r2SCAN + spin-orbit coupling gives electrons in Cu3PSe3S (space group Cm) (remark: The undoped crystal's own electrons and holes change the coefficient by 10 μV/K or more up to 10¹⁸ per cm³ at 600 K and up to 10¹⁹ at 900 K, and the second set's often at heavier doping and lower temperature too. Those values hang on the gap, and on giving electrons and holes the same relaxation time. r2SCAN usually makes a gap too narrow. HSE06 gives these bands a gap of 1.10 eV) an absolute Seebeck coefficient S(T = 900 K) at doping level N = 1e+18 cm⁻³ of -41 μV K⁻¹, an absolute Seebeck coefficient S(T = 900 K) at doping level N = 1e+19 cm⁻³ of -177 μV K⁻¹, an absolute Seebeck coefficient S(T = 900 K) at doping level N = 1e+20 cm⁻³ of -229 μV K⁻¹ and an absolute Seebeck coefficient S(T = 900 K) at doping level N = 1e+21 cm⁻³ of -110 μV K⁻¹. HSE06 + spin-orbit coupling gives hole carriers in RbSrCl3 (rubidium strontium chloride) (space group Pnma, No. 62) (remark: The holes are so heavy that they may hop rather than move in bands, which the calculation assumes) an absolute Seebeck coefficient S(T = 900 K) at doping level N = 1e+18 cm⁻³ of 902 μV K⁻¹, an absolute Seebeck coefficient S(T = 900 K) at doping level N = 1e+19 cm⁻³ of 704 μV K⁻¹, an absolute Seebeck coefficient S(T = 900 K) at doping level N = 1e+20 cm⁻³ of 506 μV K⁻¹ and an absolute Seebeck coefficient S(T = 900 K) at doping level N = 1e+21 cm⁻³ of 312 μV K⁻¹.